First-principles data

aqueous reaction TiF3-OSi(OH)3 + HCl (Ti–O cleavage, Ti silicate cluster model), microsolvated by 3 additional H2O, c(preassociated etchant) = 1 mol/L, entering ligand first adds to the metal center
functional: PBE0-D3(BJ)/SMD//B3LYP-D4
remark: this method missed its lab check; rough, as its top isn't a saddle; the metal has fewer neighbors than in many solids, so may react far more easily than its film; the metal may hold too few waters; ωB97M-V's barriers on metals are below measured ones; forms with a further bridge, which can be much lower, were left out
free energy of activation ΔG_act (25 °C, max. rise from reactants or any prior minimum): 37.9 kJ/mol
log10 k (Eyring, per bond, k in s⁻¹, 25 °C, 1 M preassociated etchant): 6.2